First-principles data

DFT-HSE06 predicts that orthorhombic Mg2CdTeSe2 (space group #36) has a high-frequency dielectric constant of 5.07, an optical index n of 2.25, a double refraction of 0.027, an optical reflectivity at photon energies below Eg of 0.148 and an electronic contribution to the polarizability of 23.8 Å³ per formula unit.
r²SCAN+U+rVV10 and HSE06 gives CsCrCl3 (space group C2/c) a high-frequency dielectric constant of 2.96, an ionic dielectric constant of 3.43, an optical index n of 1.72, a double refraction of 0.075, an optical reflectivity at photon energies below Eg of 0.070 and an electronic contribution to the polarizability of 12.9 Å³ per formula unit.
DFT-HSE06 gives rhombohedral CsAuF6 (space group #148) a high-frequency dielectric constant of 2.39, an optical index n of 1.55, a double refraction of 0.020, an optical reflectivity at photon energies below Eg of 0.046 and an electronic contribution to the polarizability of 10.8 Å³ per formula unit.
r²SCAN+U and HSE06 gives trigonal BaCoRuO6 (space group #149) a high-frequency dielectric constant of 7.17, an ionic dielectric constant of 7.36, an optical index n of 2.68, a double refraction of 0.950, an optical reflectivity at photon energies below Eg of 0.208 and an electronic contribution to the polarizability of 20.1 Å³ per formula unit.
r²SCAN+U and HSE06 gives monoclinic La2CuFeO6 (space group #12) a high-frequency dielectric constant of 8.19, an ionic dielectric constant of 22.1, an optical index n of 2.86, a double refraction of 0.098, an optical reflectivity at photon energies below Eg of 0.232 and an electronic contribution to the polarizability of 19.9 Å³ per formula unit.
DFT-HSE06 gives benitoite-type TlGe3TaO9 a high-frequency dielectric constant of 3.21, an optical index n of 1.79, a double refraction of 0.015, an optical reflectivity at photon energies below Eg of 0.080 and an electronic contribution to the polarizability of 22.2 Å³ per formula unit.
DFT-r2SCAN gives orthorhombic Na2Cd(PO4)F (space group #62) a high-frequency dielectric constant of 2.58, an ionic dielectric constant of 4.04, an optical index n of 1.61, a double refraction of 0.048, an optical reflectivity at photon energies below Eg of 0.054 and an electronic contribution to the polarizability of 9.26 Å³ per formula unit.
DFT-HSE06 gives Ba2YNbO6 (space group Fm-3m) a high-frequency dielectric constant of 4.20, an optical index n of 2.05, a double refraction of 0.000, an optical reflectivity at photon energies below Eg of 0.118 and an electronic contribution to the polarizability of 18.6 Å³ per formula unit.